Simulation summary

compound & symmetry & functional & computed electronic band gap [eV] \\
\hline
TeSe₂ & R3̄m, #166 & HSE06+D3(BJ) & 0.40 \\